Calculated properties

PbNiHf in F-43m by r2SCAN meta-GGA (remark: without LO-TO splitting) → highest Γ-point phonon frequency 214 cm^-1